DFT results

Task: estimate the PET-OMAD-S+D3(BJ) (machine-learned potential) result for yttrium scandate (P2/m) ((001) in-plane biaxial strain of +1%).
Answer: V/N 12.0 Å^3/atom